DFT results

compound	symmetry	case	functional	remark	result
B3 MgSe	-	-1.6% biaxial strain in the (001) plane	SOGGA11	doubtful: the cells may be in different spin or electronic states, so their differences needn't come from the stated change	strain-induced change in total energy 2.036 meV/atom; direction-averaged in-plane stress σip (positive for tension) -0.701 GPa
tetragonal cesium rubidium cadmium phosphide (CsRbCd2P2)	P4mm	-1.6% biaxial strain in the (001) plane	PBEsol0+SOC	-	computed bandgap 1.8 eV
rhombohedral AlZnSbS	R3m	on the lattice of ZnAlAsS	r²SCAN+D3(BJ)	-	computed Eg (direct) 0.147 eV
monoclinic Ba4AsSe2F	P2/m	-	DFT (LDA)	doubtful	conduction-band effective mass 0.35 m_0
monoclinic BaGe2Br6	C2/m	-	r²SCAN+rVV10	-	mass density 4.230 g/cc; average nearest-neighbor distance ⟨dNN⟩ 2.837 Å; lattice parameter along the a axis 17.02 Å; cell parameter along the b axis 4.275 Å; unit-cell parameter c 8.254 Å; conventional unit cell angle β 95.22 degrees
monoclinic titanium tin selenide (TiSn2Se6)	C2/m	-1% biaxial strain in the (001) plane	optB88-vdW	-	V/N 25 Å³/atom
Mg2AgAlTe4	I-42m	-	DFT (PBEsol)	-	V/N 32 Å³/atom
tetragonal magnesium aluminum tin arsenide (MgAl2SnAs4)	I-42m	-	hybrid DFT (HSE06)	-	Γ-point frequency of the computational cell's topmost phonon branch 356.4 cm-1
tetragonal potassium gold carbide (KAuC2)	P4_2/mmc	-1.2% biaxial strain in the (001) plane	PET-OMat-S (machine-learned potential)	-	strain-induced change in total energy 4.646 meV/atom; direction-averaged in-plane stress σip (positive for tension) -2.385 GPa
trigonal cesium yttrium bismuth hydride (CsYBiH)	P3m1	-	r²SCAN+D3(BJ)-ATM	-	total (electronic + ionic) dielectric constant 9
monoclinic ZnAg2GeSe2Te2	C2	-	DFT (r2SCAN)	-	V/N 28 Å³/atom
orthorhombic AlGaAsSb	Pmm2	-2.4% biaxial strain in the (001) plane, other dimensions held	hybrid DFT (HSE06)	-	computed bandgap 0.9 eV